Compound, System, Theory, Result
gaseous RhH2I(PF3)3, -, ωB97X-D3(BJ), molecular dipole moment 3.09 D
gaseous IrH(acac)(CH3), acac: acetylacetonate, ωB97X-D3(BJ), molecular dipole moment 3.38 D
gaseous W(CO)5(SMe2), name: pentacarbonyl(dimethyl sulfide)tungsten, ωB97M-V without VV10//ωB97X-D3(BJ), molecular dipole moment 5.53 D
gaseous SiH(CH3)(OH)2, -, ωB97X-D3(BJ), molecular dipole moment 0.90 D
gaseous CH3N(CH3)Si(N(CH3)2)(PH2)N(CH3)CH3, -, ωB97X-D3(BJ), molecular dipole moment 1.76 D
gaseous GeH3(hmds), name: (bis(trimethylsilyl)amino)germane, ωB97M-V without VV10//ωB97X-D3(BJ), molecular dipole moment 0.19 D
gaseous LaH(NEtMe)2, name: bis(ethylmethylamido)hydridolanthanum, ωB97M-V without VV10//ωB97X-D3(BJ), molecular dipole moment 2.64 D
gaseous GeH3OOH, -, ωB97X-D3(BJ), molecular dipole moment 1.66 D
gaseous La2(OtBu)2(C5H5)4, "from the solid, SG P21/c, 2 formula units in the primitive cell, packing transferred from the Er analogue (hypothetical)", rev-vdW-DF2, molecular dipole moment 0.00 D; mean bond length ⟨d(La–O)⟩ 2.413 Å; mean bond length ⟨d(La–C)⟩ 2.847 Å; mean La···La distance of bridged pairs 3.799 Å
gaseous AsMe2(NEt2), name: (diethylamino)dimethylarsine, ωB97M-V without VV10//ωB97X-D3(BJ), molecular dipole moment 0.92 D
gaseous Ru(Si(OH)3)(EtCp), -, ωB97X-D3(BJ), molecular dipole moment 1.15 D
gaseous Cr(C6H5F)(CO)3 (C6H5F has SMILES Fc1ccccc1), "from the crystal with space group P21/c, 4 formula units per primitive cell", rev-vdW-DF2, molecular dipole moment 5.53 D; lowest harmonic vibrational wavenumber 16 cm^-1; mean bond length ⟨d(Cr–C)⟩ 2.082 Å
gaseous Mo(N(CH3)2)(SiH3O)Cl4, -, ωB97X-V, molecular dipole moment 7.06 D
gaseous ScCp2H, name: bis(cyclopentadienyl)hydridoscandium, ωB97M-V without VV10//ωB97X-D3(BJ), molecular dipole moment 2.00 D
gaseous RuH(OC6H5)(cymene), cymene: p-cymene, ωB97X-D3(BJ), molecular dipole moment 4.49 D
gaseous WO(OH)F3, -, ωB97X-D3(BJ), molecular dipole moment 2.34 D